Computed values

Crystal  System  Functional  Remark  C_Q(⁶⁷Zn) [MHz]  Quadrupolar asymmetry parameter η$_Q$
amorphous In-Zn oxide (In:Zn = 1:3)  Zn atom (bonded to 4 O; 3.51 Å from the defect) at interstitial H (charge -1; as H on metal; nearest metals Zn at 1.7 Å, Zn at 1.7 Å, Zn at 2.5 Å, Zn at 2.7 Å and Zn at 2.8 Å)  DFT (r2SCAN)  such values missed their lab check; a learned potential made the glass; usually not the lowest form at this charge  -12.1  0.27